crystal; space group; case; theory; result
diamond-cubic Ge; Fd-3m; Lu on Ge's site; r²SCAN, against HSE06's band edges; "donor ionization energy 0.59 eV; acceptor transition level relative to the valence band maximum 0.18 eV; distance of the deepest charge transition level from the closer band edge 0.18 eV"
Ag2GeSe2S; Cmc21; interstitial Zn; r²SCAN+rVV10, against HSE06's band edges; "donor ionization energy 0.33 eV; distance of the deepest charge transition level from the closer band edge 0.51 eV"